Simulation summary

optB86b-vdW predicts that Mg4Pt3AuGa2 (C2) has a density of states within about 0.2 eV of the Fermi level of 0.323 states/eV per atom.